| Crystal | Functional | Remark | Result |
|---|---|---|---|
| gas-phase reaction ScF3 + NH3 → ScF2(NH2) + HF | ωB97M-V//PBE0-D3(BJ) | not checked against measurements | enthalpy of reaction at 298 K 115.2 kJ mol⁻¹; ΔrG (298 K, 1 bar) 115 kJ mol⁻¹; ΔrG (500 K, 1 bar) 113 kJ mol⁻¹; ΔrG (700 K, 1 bar) 111 kJ mol⁻¹ |
| the gas-phase reaction Al(N(CH3)2)(C2H5)2 → AlH(C2H5)2 + CH3NCH2 | rev-vdW-DF2//PBE0-D3(BJ) | not checked against measurements | enthalpy of reaction at 298 K 175.6 kJ mol⁻¹ |
| gas-phase reaction AlH(N(CH3)2)2 → AlH(N(CH3)2) + N(CH3)2 | r2SCAN+rVV10//PBE0-D3(BJ) | not checked against measurements | enthalpy of reaction at 298 K 351.9 kJ mol⁻¹ |
| gas-phase reaction cyclo[C(CO)CHCHCHCH] → cyclo[CCHCHCHCH] + CO | r2SCAN-D4//PBE0-D3(BJ) | not checked against measurements | enthalpy of reaction at 298 K 336.3 kJ mol⁻¹ |